Calculated properties

With DFT-r2SCAN, we obtain for MgPd2Si (space group Pnma) a hyperbolic bandwidth of 0.00 eV and a mean imaginary part of the interband dielectric function from 800 to 2500 nm of 35.
Calculations on Mg3PdAg (space group Cmcm) with DFT-r2SCAN yield a hyperbolic bandwidth of 0.00 eV and a mean imaginary part of the interband dielectric function from 800 to 2500 nm of 16.
Calculations on hexagonal Ca3Ge2PdSn3 (space group P-62m) with DFT-r2SCAN yield a hyperbolic bandwidth of 0.00 eV and a mean imaginary part of the interband dielectric function from 800 to 2500 nm of 27.
With DFT-r2SCAN, we obtain for monoclinic CuGaLa4 (space group P21/m) a hyperbolic bandwidth of 0.00 eV and a mean imaginary part of the interband dielectric function from 800 to 2500 nm of 50.
With DFT-r2SCAN, we obtain for monoclinic Ca3Ga4Ir2 (space group C2/m) a hyperbolic bandwidth of 0.00 eV and a mean imaginary part of the interband dielectric function from 800 to 2500 nm of 35.
With DFT-r2SCAN, we obtain for hexagonal BaSr2Zn6 (space group P6/mmm) a hyperbolic bandwidth of 0.00 eV and a mean imaginary part of the interband dielectric function from 800 to 2500 nm of 25.
With DFT-r2SCAN, we obtain for Hf2Zr2Pd (space group C2/m) a hyperbolic bandwidth of 0.00 eV and a mean imaginary part of the interband dielectric function from 800 to 2500 nm of 50.
With DFT-r2SCAN, we obtain for hexagonal AuZn15 (space group P-6m2) a hyperbolic bandwidth of 0.00 eV and a mean imaginary part of the interband dielectric function from 800 to 2500 nm of 46.
Calculations on rhombohedral Ca2GeRh3 (space group R-3m) with DFT-r2SCAN yield a hyperbolic bandwidth of 0.00 eV and a mean imaginary part of the interband dielectric function from 800 to 2500 nm of 37.
With r2SCAN+rVV10, we obtain for tetragonal Ba4Bi2N (space group I4/mmm) a hyperbolic bandwidth of 0.16 eV and a mean imaginary part of the interband dielectric function from 800 to 2500 nm of 2.4.
With r2SCAN+rVV10, we obtain for Ho2Te5 (space group Cmcm) a hyperbolic bandwidth of 1.78 eV and a mean imaginary part of the interband dielectric function from 800 to 2500 nm of 11.
With DFT-r2SCAN, we obtain for tetragonal Ba5InMg4 (space group P4/mmm) a hyperbolic bandwidth of 0.00 eV and a mean imaginary part of the interband dielectric function from 800 to 2500 nm of 25.
Calculations on orthorhombic NiRh2Zr3 (space group Cmmm) with DFT-r2SCAN yield a hyperbolic bandwidth of 0.00 eV and a mean imaginary part of the interband dielectric function from 800 to 2500 nm of 30.
With DFT-r2SCAN, we obtain for Ag6ZnSn (space group P-1) a hyperbolic bandwidth of 0.00 eV and a mean imaginary part of the interband dielectric function from 800 to 2500 nm of 54.
With DFT-r2SCAN, we obtain for tetragonal Al3Au4GeSr2 (space group P-4m2) a hyperbolic bandwidth of 0.00 eV and a mean imaginary part of the interband dielectric function from 800 to 2500 nm of 48.
Calculations on Hf2Pd2Cu2InAl (space group P-4m2) with DFT-r2SCAN yield a hyperbolic bandwidth of 0.00 eV and a mean imaginary part of the interband dielectric function from 800 to 2500 nm of 27.